Calculated properties

With PET-OMat-S (machine-learned potential), we obtain for intermetallic HfZrPd₆ in P4/mmm (remark: without LO-TO splitting) a highest zone-center phonon of 205 cm-1.